{"compound": "underdense amorphous InGaZnO4 of density 5.24 g/cm³", "system": "Zn atom (bonded to 4 O; to 5 O without the defect; 4.00 Å from the defect) at an O vacancy holding one H (charge +1; as H on metal; the missing O was bonded to 2 In and 1 Ga; nearest metals In at 2.0 Å, Ga at 2.0 Å, In at 2.1 Å, Ga at 3.0 Å and In at 3.5 Å)", "method": "HSE06 on r²SCAN geometries", "remark": "such values missed their lab check; a learned potential made the glass", "C_Q(⁶⁷Zn) [MHz]": 23.0}